Calculated properties

rhombohedral Sn2CaBr6 (R-3m, #166) (using the CaPb2Br6 cell parameters) was studied in rVV10, where its lowest optical phonon at the zone centre (negative if imaginary) equals 17.41 cm⁻¹.

tetragonal Ga2ScLa (P4/mmm, #123) ([001] axis strained by +1%, remaining dimensions unchanged) was studied in HISS, where its lowest optical phonon at the zone centre (negative if imaginary) equals 84.54 cm⁻¹.

orthorhombic KIO3 (Pmn21, #31) was studied in HSE, where its lowest optical phonon at the zone centre (negative if imaginary) equals -64.53 cm⁻¹.

ZrRuNiMg (F-43m) was studied in BEEF-vdW, where its lowest optical phonon at the zone centre (negative if imaginary) equals 162.0 cm⁻¹.

1T-PtS2 (under +2.25% shear between [1-100] and [0001]) was studied in vdW-DF3-opt2 (remark: doubtful: it relaxed to a cell whose proportions differ from the given one's by over 8%), where its lowest optical phonon at the zone centre (negative if imaginary) equals 288.3 cm⁻¹.

VRuF6 (R-3) was studied in PET-OMat-S (machine-learned potential), where its lowest optical phonon at the zone centre (negative if imaginary) equals 115.2 cm⁻¹.

Within GGA-PBEsol, tetragonal Ru2Sc3Zn (P4/mmm, #123) is found to have a lowest optical phonon at the zone centre (negative if imaginary) of 93.65 cm⁻¹, a resistivity from phonons at 300 K (in the basal plane) of 11.37 μΩ cm, a resistivity from phonons at 300 K (along c) of 12.85 μΩ cm, an electron-phonon coupling constant λ of 0.357 and an electrons' mean free path at 300 K of 8.983 nm.

Within GGA-PBEsol, tetragonal Nb4Al (I4/m, #87) is found to have a lowest optical phonon at the zone centre (negative if imaginary) of 116.6 cm⁻¹.

monoclinic Sn3S2BrCl (Cm, #8) was studied in PET-OMat-S (machine-learned potential), where its lowest optical phonon at the zone centre (negative if imaginary) equals 24.34 cm⁻¹.

Within PET-OMat-S+D3(BJ) (machine-learned potential), MgVO3 (Cmcm) (-1% uniaxial strain along [001]) is found to have a lowest optical phonon at the zone centre (negative if imaginary) of 83.15 cm⁻¹.

Within GGA-PBEsol, tetragonal IrBaGe (P4/nmm, #129) ((001) plane strained biaxially by +3%) is found to have a lowest optical phonon at the zone centre (negative if imaginary) of 77.27 cm⁻¹.

NiAs-type BaO (P63/mmc) (-1% biaxial strain in the (11-20) plane) was studied in MACE-MPA-0 (machine-learned potential), where its lowest optical phonon at the zone centre (negative if imaginary) equals 79.47 cm⁻¹.